First-principles data

FeGaAl (#47)
functional: PBEsol+DMFT
largest local d moment surviving at long times in the paramagnet: 0.386 μB
maximum short-time (τ = 0) d-shell moment: 1.711 μB
effective mass enhancement: 1.469

VRh3 (#221)
functional: PBEsol+DMFT
largest local d moment surviving at long times in the paramagnet: 0.105 μB
maximum short-time (τ = 0) d-shell moment: 1.857 μB
effective mass enhancement: 1.198

CuFePb (#129)
functional: PBEsol+DMFT
largest local d moment surviving at long times in the paramagnet: 2.137 μB
maximum short-time (τ = 0) d-shell moment: 2.499 μB

Fe4Co4PtNi (#38), -4.5% strain applied along the [001] axis
functional: PBEsol+DMFT
largest local d moment surviving at long times in the paramagnet: 2.040 μB
maximum short-time (τ = 0) d-shell moment: 2.492 μB